DFT results

compound  theory  remark  result
CCHCCHO/Ru(10-11)  r2SCAN+rVV10//rev-vdW-DF2  the same calculation in rev-vdW-DF2 missed its lab check  formation energy relative to CH4(g), H2O(g) and H2(g) 4.05 eV
CCC/Mo(110)  r2SCAN+rVV10//rev-vdW-DF2  the same calculation in rev-vdW-DF2 missed its lab check  reaction energy of formation from gaseous CH4 and gaseous H2 3.59 eV